{"compound": "pre-reaction adduct of the vapor-phase abstraction Sc(N(CH₃)₂)3 + OH → Sc(CH₃NCH₂)(N(CH₃)₂)2 + H₂O", "system": "spin multiplicity 2", "method": "ωB97X-D3(BJ)", "entropy with respect to the infinitely separated reactants (298 K, 1 bar) [J/(mol K)]": -131.0, "internuclear distance R(Sc–O) of the additional bond between the two reactant fragments [Å]": 1.91, "MBO of the extra Sc–O bond between the two reactants": 0.88, "sum of Hirshfeld atomic charges Σq over the fragment from reactant 1 [e]": 0.31, "net spin population on the first reactant fragment": 1.00}
{"compound": "the reactant complex of the gas-phase protolysis MoI4 + (CH3)3CNH2 → Mo((CH3)3CNH)I3 + HI", "system": "triplet", "method": "ωB97X-D3(BJ)", "entropy with respect to the infinitely separated reactants (298 K, 1 bar) [J/(mol K)]": -167.7, "sum of Hirshfeld atomic charges Σq over the fragment from reactant 1 [e]": -0.16, "net spin population on the first reactant fragment": 1.96}
{"compound": "reactant complex of the gas-phase protolysis Ta((CH3)3CN)(N(CH3)2)3 + CH3CH(CH3)OH → Ta(CH3CH(CH3)O)((CH3)3CN)(N(CH3)2)2 + HN(CH3)2", "system": "singlet state", "method": "ωB97X-D3(BJ)", "entropy with respect to the infinitely separated reactants (298 K, 1 bar) [J/(mol K)]": -176.1, "sum of Hirshfeld atomic charges Σq over the fragment from reactant 1 [e]": 0.05}
{"compound": "the reactant complex of the gas-phase oxidative addition RuCl2(CO)2 + N2H4 → Ru(NH2)2Cl2(CO)2", "system": "singlet", "method": "ωB97X-D3(BJ)", "entropy with respect to the infinitely separated reactants (298 K, 1 bar) [J/(mol K)]": -167.7, "sum of Hirshfeld atomic charges Σq over the fragment from reactant 1 [e]": -0.22}
{"compound": "reactant complex of the gas-phase abstraction Ru(cymene)(tmm) + F → Ru(cyclo[C(CH(CH3)2)CHCHC(CH2)CHCH])(tmm) + HF", "system": "doublet; cymene: p-cymene, tmm: trimethylenemethane", "method": "ωB97X-D3(BJ)", "entropy with respect to the infinitely separated reactants (298 K, 1 bar) [J/(mol K)]": -115.9, "internuclear distance R(Ru–F) of the additional bond between the two reactant fragments [Å]": 2.02, "MBO of the extra Ru–F bond between the two reactants": 0.54, "sum of Hirshfeld atomic charges Σq over the fragment from reactant 1 [e]": 0.40, "net spin population on the first reactant fragment": 0.93}
{"compound": "gas-phase adduct of SiH₃N(CH₃)₂ with CH₃C(O)OH preceding protonolysis to SiH₃OC(CH₃)(O) and HN(CH₃)₂", "system": "singlet state", "method": "ωB97X-D3(BJ)", "entropy with respect to the infinitely separated reactants (298 K, 1 bar) [J/(mol K)]": -162.8, "sum of Hirshfeld atomic charges Σq over the fragment from reactant 1 [e]": 0.10}
{"compound": "product complex of the gas-phase ligand exchange Nb(N(CH3)2)5 + AlH(CH3)2 → NbH(N(CH3)2)4 + Al(N(CH3)2)(CH3)2", "system": "singlet state", "method": "ωB97X-D3(BJ)", "entropy with respect to the infinitely separated reactants (298 K, 1 bar) [J/(mol K)]": -219.5, "internuclear distance R(N–Al) of the additional bond between the two reactant fragments [Å]": 1.94, "MBO of the extra N–Al bond between the two reactants": 0.57, "sum of Hirshfeld atomic charges Σq over the fragment from reactant 1 [e]": 0.17}
{"compound": "product adduct of the vapor-phase abstraction step Ga(CH₃)₃ + NH₂ → Ga(CH₂)(CH₃)₂ + NH₃", "system": "spin multiplicity 2", "method": "ωB97X-D3(BJ)", "entropy with respect to the infinitely separated reactants (298 K, 1 bar) [J/(mol K)]": -128.7, "internuclear distance R(Ga–N) of the additional bond between the two reactant fragments [Å]": 2.19, "MBO of the extra Ga–N bond between the two reactants": 0.35, "sum of Hirshfeld atomic charges Σq over the fragment from reactant 1 [e]": -0.12, "net spin population on the first reactant fragment": 0.98}
{"compound": "the product complex of the gas-phase ligand exchange Co(tmeda)Cl2 + SiH(CH3)3 → CoH(tmeda)Cl + SiCl(CH3)3", "system": "quartet; tmeda: tetramethylethylenediamine", "method": "ωB97X-D3(BJ)", "entropy with respect to the infinitely separated reactants (298 K, 1 bar) [J/(mol K)]": -157.9, "sum of Hirshfeld atomic charges Σq over the fragment from reactant 1 [e]": 0.03, "net spin population on the first reactant fragment": 2.92}
{"compound": "ligand-transfer intermediate in the gas-phase reaction Ti(CH₃)₃Br + Al(CH₃)₃ → Ti(CH₃)₄ + Al(CH₃)₂Br", "system": "singlet state, off-pathway, with both old and new bonds present", "method": "ωB97X-D3(BJ)", "entropy with respect to the infinitely separated reactants (298 K, 1 bar) [J/(mol K)]": -202.5, "internuclear distance R(Ti–Al) of the additional bond between the two reactant fragments [Å]": 2.78, "MBO of the extra Ti–Al bond between the two reactants": 0.17, "internuclear distance R(Ti–C) of the additional bond between the two reactant fragments [Å]": 2.87, "MBO of the extra Ti–C bond between the two reactants": 0.17, "sum of Hirshfeld atomic charges Σq over the fragment from reactant 1 [e]": -0.01}
{"compound": "initial complex formed between AlH(CH₃)₂ and SiHCl in the gas phase en route to the insertion product Al(SiH₂Cl)(CH₃)₂", "system": "singlet state", "method": "ωB97X-D3(BJ)", "entropy with respect to the infinitely separated reactants (298 K, 1 bar) [J/(mol K)]": -182.5, "internuclear distance R(Al–H) of the additional bond between the two reactant fragments [Å]": 1.73, "MBO of the extra Al–H bond between the two reactants": 0.42, "internuclear distance R(C–Si) of the additional bond between the two reactant fragments [Å]": 2.04, "MBO of the extra C–Si bond between the two reactants": 0.77, "sum of Hirshfeld atomic charges Σq over the fragment from reactant 1 [e]": 0.13}
{"compound": "reactant complex of the gas-phase abstraction Ir(acac)(CO)2 + F → Ir(CH3C(O)CHC(CH2)O)(CO)2 + HF", "system": "doublet; acac: acetylacetonate", "method": "ωB97X-D3(BJ)", "entropy with respect to the infinitely separated reactants (298 K, 1 bar) [J/(mol K)]": -118.5, "internuclear distance R(Ir–F) of the additional bond between the two reactant fragments [Å]": 2.06, "MBO of the extra Ir–F bond between the two reactants": 0.62, "sum of Hirshfeld atomic charges Σq over the fragment from reactant 1 [e]": 0.37, "net spin population on the first reactant fragment": 0.80}
{"compound": "ligand-transfer intermediate in the gas-phase reaction SnCl₂ + SiF₄ → SnClF + SiClF₃", "system": "singlet spin state, old bonds retained alongside the new", "method": "ωB97X-D3(BJ)", "entropy with respect to the infinitely separated reactants (298 K, 1 bar) [J/(mol K)]": -147.2, "sum of Hirshfeld atomic charges Σq over the fragment from reactant 1 [e]": 0.26}
{"compound": "gas-phase adduct of SiCl(CH₃)₂(OH) with H₂O preceding protonolysis to SiCl(CH₃)(OH)₂ and CH₄", "system": "singlet state", "method": "ωB97X-D3(BJ)", "entropy with respect to the infinitely separated reactants (298 K, 1 bar) [J/(mol K)]": -128.3, "sum of Hirshfeld atomic charges Σq over the fragment from reactant 1 [e]": -0.06}
{"compound": "intermediate of the gas-phase ligand exchange NbH3Cp2 + AlH3 → NbH4Cp + AlH2Cp", "system": "singlet spin state, old bonds retained alongside the new", "method": "ωB97X-D3(BJ)", "entropy with respect to the infinitely separated reactants (298 K, 1 bar) [J/(mol K)]": -147.8, "internuclear distance R(Nb–Al) of the additional bond between the two reactant fragments [Å]": 2.69, "MBO of the extra Nb–Al bond between the two reactants": 0.48, "internuclear distance R(Nb–H) of the additional bond between the two reactant fragments [Å]": 1.88, "MBO of the extra Nb–H bond between the two reactants": 0.45, "sum of Hirshfeld atomic charges Σq over the fragment from reactant 1 [e]": 0.06}
{"compound": "reactant complex of the gas-phase abstraction Ir(Me-amd)(CO)2 + CH3 → Ir(CH3NC(CH2)NCH3)(CO)2 + CH4", "system": "doublet; Me-amd: N,N'-dimethylacetamidinate", "method": "ωB97X-D3(BJ)", "entropy with respect to the infinitely separated reactants (298 K, 1 bar) [J/(mol K)]": -94.7, "sum of Hirshfeld atomic charges Σq over the fragment from reactant 1 [e]": 0.00, "net spin population on the first reactant fragment": 0.03}
{"compound": "the reactant complex of the gas-phase protolysis Si(CH3)2(OH)2 + H2O → Si(CH3)(OH)3 + CH4", "system": "singlet", "method": "ωB97X-D3(BJ)", "entropy with respect to the infinitely separated reactants (298 K, 1 bar) [J/(mol K)]": -126.5, "sum of Hirshfeld atomic charges Σq over the fragment from reactant 1 [e]": -0.01}
{"compound": "the reactant complex of the gas-phase oxidative addition Ru(CO)4 + PH3 → RuH(PH2)(CO)4", "system": "singlet", "method": "ωB97X-D3(BJ)", "entropy with respect to the infinitely separated reactants (298 K, 1 bar) [J/(mol K)]": -153.1, "sum of Hirshfeld atomic charges Σq over the fragment from reactant 1 [e]": -0.12}
{"compound": "the product complex of the gas-phase protolysis MoCl4F + HF → MoCl3F2 + HCl", "system": "doublet", "method": "ωB97X-D3(BJ)", "entropy with respect to the infinitely separated reactants (298 K, 1 bar) [J/(mol K)]": -123.9, "sum of Hirshfeld atomic charges Σq over the fragment from reactant 1 [e]": 0.04, "net spin population on the first reactant fragment": 1.00}
{"compound": "an intermediate of the gas-phase ligand exchange Rh(MeCp)(chd) + Al(CH3)3 → Rh(CH3)(chd) + Al(MeCp)(CH3)2", "system": "singlet, with both the old and the new bonds; chd: 1,3-cyclohexadiene", "method": "ωB97X-D3(BJ)", "entropy with respect to the infinitely separated reactants (298 K, 1 bar) [J/(mol K)]": -198.3, "internuclear distance R(Rh–Al) of the additional bond between the two reactant fragments [Å]": 2.60, "MBO of the extra Rh–Al bond between the two reactants": 0.24, "sum of Hirshfeld atomic charges Σq over the fragment from reactant 1 [e]": 0.22}
{"compound": "reactant complex of the gas-phase oxidative addition Rh(Me-amd)(CO) + PH₃ → RhH(Me-amd)(PH₂)(CO)", "system": "singlet; Me-amd: N,N'-dimethylacetamidinate", "method": "ωB97X-D3(BJ)", "entropy with respect to the infinitely separated reactants (298 K, 1 bar) [J/(mol K)]": -155.1, "sum of Hirshfeld atomic charges Σq over the fragment from reactant 1 [e]": -0.14}
{"compound": "product complex of the gas-phase abstraction Ru(C2H5)Cp(CO)2 + F → Ru(CH3CH)Cp(CO)2 + HF", "system": "spin multiplicity 2", "method": "ωB97X-D3(BJ)", "entropy with respect to the infinitely separated reactants (298 K, 1 bar) [J/(mol K)]": -105.4, "sum of Hirshfeld atomic charges Σq over the fragment from reactant 1 [e]": 0.26, "net spin population on the first reactant fragment": 0.94}
{"compound": "reactant complex of the gas-phase oxidative addition Ir(EtCp)(CO) + SiH2Cl2 → Ir(SiH2Cl)(EtCp)Cl(CO)", "system": "spin multiplicity 3", "method": "ωB97X-D3(BJ)", "entropy with respect to the infinitely separated reactants (298 K, 1 bar) [J/(mol K)]": -181.9, "internuclear distance R(Ir–Cl) of the additional bond between the two reactant fragments [Å]": 2.89, "MBO of the extra Ir–Cl bond between the two reactants": 0.24, "sum of Hirshfeld atomic charges Σq over the fragment from reactant 1 [e]": 0.30, "net spin population on the first reactant fragment": 1.43}
{"compound": "reactant complex of the gas-phase abstraction Sc(Me-amd)3 + OH → Sc(CH3NC(CH3)NCH2)(Me-amd)2 + H2O", "system": "doublet; Me-amd: N,N'-dimethylacetamidinate", "method": "ωB97X-D3(BJ)", "entropy with respect to the infinitely separated reactants (298 K, 1 bar) [J/(mol K)]": -138.5, "internuclear distance R(Sc–O) of the additional bond between the two reactant fragments [Å]": 1.98, "MBO of the extra Sc–O bond between the two reactants": 1.07, "sum of Hirshfeld atomic charges Σq over the fragment from reactant 1 [e]": 0.34, "net spin population on the first reactant fragment": 0.97}
{"compound": "the product complex of the gas-phase protolysis Rh(EtCp)(cod) + HI → Rh(cod)I + EtCpH", "system": "singlet; EtCpH: 1-ethylcyclopentadiene, cod: 1,5-cyclooctadiene", "method": "ωB97X-D3(BJ)", "entropy with respect to the infinitely separated reactants (298 K, 1 bar) [J/(mol K)]": -156.9, "sum of Hirshfeld atomic charges Σq over the fragment from reactant 1 [e]": 0.29}
{"compound": "precursor complex in the gas-phase ligand metathesis of GaHF₂ with AlH₃ giving GaH₂F and AlH₂F", "system": "singlet state", "method": "ωB97X-D3(BJ)", "entropy with respect to the infinitely separated reactants (298 K, 1 bar) [J/(mol K)]": -146.9, "internuclear distance R(Ga–Al) of the additional bond between the two reactant fragments [Å]": 2.54, "MBO of the extra Ga–Al bond between the two reactants": 0.36, "internuclear distance R(H–Al) of the additional bond between the two reactant fragments [Å]": 1.78, "MBO of the extra H–Al bond between the two reactants": 0.46, "sum of Hirshfeld atomic charges Σq over the fragment from reactant 1 [e]": -0.09}
{"compound": "precursor complex in the gas-phase ligand metathesis of RuOF₄ with SiH₂Cl₂ giving RuOClF₃ and SiH₂ClF", "system": "singlet state", "method": "ωB97X-D3(BJ)", "entropy with respect to the infinitely separated reactants (298 K, 1 bar) [J/(mol K)]": -135.7, "sum of Hirshfeld atomic charges Σq over the fragment from reactant 1 [e]": 0.03}
{"compound": "intermediate of the gas-phase ligand exchange Ti(CH3CH(CH3)O)4 + BH3 → TiH(CH3CH(CH3)O)3 + BH2OCH(CH3)2", "system": "singlet spin state, old bonds retained alongside the new", "method": "ωB97X-D3(BJ)", "entropy with respect to the infinitely separated reactants (298 K, 1 bar) [J/(mol K)]": -158.0, "sum of Hirshfeld atomic charges Σq over the fragment from reactant 1 [e]": 0.28}
{"compound": "the reactant complex of the gas-phase protolysis ScCp2Cl + CH3OH → Sc(CH3O)CpCl + CpH", "system": "singlet", "method": "ωB97X-D3(BJ)", "entropy with respect to the infinitely separated reactants (298 K, 1 bar) [J/(mol K)]": -173.1, "sum of Hirshfeld atomic charges Σq over the fragment from reactant 1 [e]": -0.18}
{"compound": "intermediate of the gas-phase ligand exchange Nb(CH3O)5 + SiH3N(CH3)2 → Nb(N(CH3)2)(CH3O)4 + SiH3OCH3", "system": "singlet spin state, old bonds retained alongside the new", "method": "ωB97X-D3(BJ)", "entropy with respect to the infinitely separated reactants (298 K, 1 bar) [J/(mol K)]": -223.9, "sum of Hirshfeld atomic charges Σq over the fragment from reactant 1 [e]": 0.07}
{"compound": "the reactant complex of the gas-phase protolysis NbCl5 + CH3C(O)OH → Nb(CH3C(O)O)Cl4 + HCl", "system": "singlet", "method": "ωB97X-D3(BJ)", "entropy with respect to the infinitely separated reactants (298 K, 1 bar) [J/(mol K)]": -160.2, "sum of Hirshfeld atomic charges Σq over the fragment from reactant 1 [e]": -0.19}
{"compound": "reactant complex of the gas-phase abstraction Co(Me-amd)2 + CH3 → Co(CH3NC(CH3)NCH2)(Me-amd) + CH4", "system": "triplet; Me-amd: N,N'-dimethylacetamidinate", "method": "ωB97X-D3(BJ)", "entropy with respect to the infinitely separated reactants (298 K, 1 bar) [J/(mol K)]": -151.3, "internuclear distance R(Co–C) of the additional bond between the two reactant fragments [Å]": 1.95, "MBO of the extra Co–C bond between the two reactants": 0.99, "sum of Hirshfeld atomic charges Σq over the fragment from reactant 1 [e]": 0.11, "net spin population on the first reactant fragment": 2.13}